DFT results

Compound, System, Functional, Remark, Result
gas-phase reaction BCl3(C2H4) → BCl3 + C2H4, -, r2SCAN-D4//PBE0-D3(BJ), this method missed its lab check; a ligand is only loosely held, "bond dissociation enthalpy, ΔH_298 6.6 kJ/mol"
the gas-phase reaction Co(allyl)(CO)3 → Co(allyl)(CO)2 + CO, -, ωB97M(2)//PBE0-D3(BJ), this method missed its lab check, "bond dissociation enthalpy, ΔH_298 156.4 kJ/mol"
the gas-phase reaction Al(iPr-amd)3 → Al(iPr-amd)2 + iPr-amd, "iPr-amd: N,N'-diisopropylacetamidinato", r2SCAN-D4//PBE0-D3(BJ), not checked against measurements, "bond dissociation enthalpy, ΔH_298 442.0 kJ/mol"
gas-phase reaction InCl2(NHMe) → InCl2 + NHMe, -, ωB97M-V//PBE0-D3(BJ), not checked against measurements, "bond dissociation enthalpy, ΔH_298 256.5 kJ/mol; Gibbs free energy of reaction at 298 K and 1 bar 206 kJ/mol; Gibbs free energy of reaction at 500 K and 1 bar 170 kJ/mol; Gibbs free energy of reaction at 700 K and 1 bar 135 kJ/mol"
the gas-phase reaction NbPhF4 → NbF4 + Ph, -, r2SCAN-D4//PBE0-D3(BJ), not checked against measurements, "bond dissociation enthalpy, ΔH_298 271.9 kJ/mol"
gas-phase reaction ScPhCl2 → ScCl2 + Ph, -, ωB97M-V//PBE0-D3(BJ), not checked against measurements, "bond dissociation enthalpy, ΔH_298 328.1 kJ/mol; Gibbs free energy of reaction at 298 K and 1 bar 282 kJ/mol; Gibbs free energy of reaction at 500 K and 1 bar 248 kJ/mol; Gibbs free energy of reaction at 700 K and 1 bar 214 kJ/mol"
gas-phase reaction MoO2Cl2(NCMe) → MoO2Cl2 + MeCN, NCMe: acetonitrile, ωB97M(2)//PBE0-D3(BJ), this method missed its lab check, "bond dissociation enthalpy, ΔH_298 38.1 kJ/mol"
gas-phase reaction Sn(NCO)4 → Sn(NCO)3 + NCO, -, CCSD(T)//PBE0-D3(BJ), not checked against measurements, "bond dissociation enthalpy, ΔH_298 354.4 kJ/mol"
the gas-phase reaction TeH(OMe) → TeH + OMe, -, r2SCAN-D4//PBE0-D3(BJ), not checked against measurements; spin-orbit coupling is treated only roughly, "bond dissociation enthalpy, ΔH_298 180.3 kJ/mol"
gas-phase reaction La(acac)3 → La(acac)2 + acac, acac: acetylacetonato, ωB97M-V//PBE0-D3(BJ), not checked against measurements, "bond dissociation enthalpy, ΔH_298 499.3 kJ/mol; Gibbs free energy of reaction at 298 K and 1 bar 440 kJ/mol; Gibbs free energy of reaction at 500 K and 1 bar 396 kJ/mol; Gibbs free energy of reaction at 700 K and 1 bar 351 kJ/mol"
gas-phase reaction TaCl2(OH)3 → TaCl2(OH)2 + OH, -, CCSD(T)//PBE0-D3(BJ), not checked against measurements, "bond dissociation enthalpy, ΔH_298 458.6 kJ/mol"
gas-phase reaction AuMe3(NCMe) → AuMe3 + MeCN, NCMe: acetonitrile, ωB97M-V//PBE0-D3(BJ), this method missed its lab check, "bond dissociation enthalpy, ΔH_298 82.4 kJ/mol; Gibbs free energy of reaction at 298 K and 1 bar 42 kJ/mol; Gibbs free energy of reaction at 500 K and 1 bar 13 kJ/mol; Gibbs free energy of reaction at 700 K and 1 bar -16 kJ/mol"